We ran HISS on a (11$\bar{2}$0) surface slab of ordered Mg$_{0.25}$Zn$_{0.75}$Te (about 11 Å thick, with S for the outermost Te) and found that its calculated band gap is 3.28 eV.
We ran r²SCAN on a (110) surface slab of SrLa$_4$Ag$_5$ (about 8 Å thick, with Zn for the outermost Ag) and found that its calculated band gap is 0.00 eV.
When the (11-20) surface of Pd2CuAl3 [P-3m1] (8.5 Å film) is calculated with LDA, the calculated band gap is 0.00 eV.
When the CrSi$_2$ (001) surface [Fddd] (10.5 Å film) is calculated with LAK, the calculated band gap is 0.00 eV. Measurements on bulk CrSi2 (C40 hexagonal, P6222) find a band gap of 0.35 eV (indirect).
We ran r²SCAN on a (100) surface slab of Pd$_5$Ni$_7$ (about 12 Å thick ({10-12} on the underlying hexagonal axes), with Pt for the outermost Pd) and found that its calculated band gap is 0.00 eV.
When Cs$_2$K$_3$CuBi$_2$ [R3m] is calculated with r²SCAN, the calculated band gap is 0.86 eV.
We ran HSE06 on RbKS [Pnma] and found that its calculated band gap is 3.23 eV.
We ran HSE06 on the AgCu (110) surface [P4/mmm] (4.1 Å film) and found that its calculated band gap is 0.00 eV.
When Ni$_5$GeS$_2$ [I4/mmm] is calculated with LDA (VWN), the calculated band gap is 0.00 eV.
When the (010) surface of Sr3PdCu [P21/m] (8.3 Å film) is calculated with HSE06, the calculated band gap is 0.00 eV.
When the (001) surface of ScIrO4 [P21/c] (7.0 Å film) is calculated with r2SCAN+rVV10 (remark: doubtful: the gap is so narrow that the bands may be crossed or inverted), the calculated band gap is 0.08 eV.
We ran HISS+SOC on a 2D slab of V$_3$Te$_2$ [I4/mmm] (1 layer) and found that its calculated band gap is 0.00 eV.
We ran HSE06 on Zr2NiPt [Pmc21] and found that its calculated band gap is 0.00 eV.
We ran HSE06 on the Sc$_5$CoNi$_4$ (110) surface [P4/mmm] (4.4 Å film) and found that its calculated band gap is 0.00 eV.
We ran HSE06+D3(BJ) on Sc2PTe2 [R-3m] and found that its calculated band gap is 0.00 eV.
When the Mg$_6$S$_5$Se (010) surface [C2/m] (11.1 Å film) is calculated with r2SCAN+D3(BJ), the calculated band gap is 2.28 eV.
When Cu$_4$Pd$_2$Co$_8$NiPt [I4/mmm] is calculated with HSE06, the calculated band gap is 0.00 eV.
We ran HSE06 on the Pt$_8$Te (001) surface [I4/mmm] (4.0 Å film) and found that its calculated band gap is 0.00 eV.
We ran PBEsol on the La$_3$Si$_2$C$_2$ (100) surface [I4/mmm] (3.8 Å film) and found that its calculated band gap is 0.00 eV.
When RuSn$_8$ [P$\bar{6}$2m] is calculated with LDA, the calculated band gap is 0.00 eV.
When the AuGaS$_2$ (010) surface [Cc] (4.2 Å film) is calculated with HSE06, the calculated band gap is 2.69 eV.
When GaAl$_3$N$_2$P$_2$ [Cm] is calculated with HSE06, the calculated band gap is 0.21 eV.
We ran HISS on Sc$_4$PdCu$_2$Ga [R$\bar{3}$m] and found that its calculated band gap is 0.00 eV.
We ran HSEsol on CdHgZn$_6$Te$_3$Se$_5$ [Cm] and found that its calculated band gap is 1.05 eV.
We ran HSE06@PBE on AlTe [C2/m] and found that its calculated band gap is 2.08 eV.
When BaTeO$_4$ [P2$_1$/c] is calculated with HSE06, the calculated band gap is 4.33 eV.
When the (100) surface of Ta4Ru [I4/m] (10.8 Å film) is calculated with mBEEF, the calculated band gap is 0.00 eV.
When the (10-10) surface of CdZn2Se3 [P31m] (12.2 Å film) is calculated with r2SCAN+D3(BJ)-ATM, the calculated band gap is 2.08 eV.
We ran PBEsol on the Ru$_5$Ni$_3$ (11$\bar{2}$0) surface [P3m1] (6.6 Å film) and found that its calculated band gap is 0.00 eV.
We ran TASK on the (110) surface of Sc2FeIn [P4/mmm] (9.0 Å film) (remark: doubtful) and found that its calculated band gap is 0.00 eV.
When the (11-20) surface of MgSnO3 [R3c] (5.3 Å film) is calculated with LDA, the calculated band gap is 1.39 eV. In the lab, MgSnO3 (phase not stated) shows an optical gap of 3.38 eV (film, direct allowed, spray-deposited from 1:1 Mg:Sn solution, annealed at 500 C, Tauc plot).
We ran HSE06 on the SnSi$_4$C$_2$Ge$_3$ (100) surface [Imm2] (5.2 Å film) and found that its calculated band gap is 0.00 eV.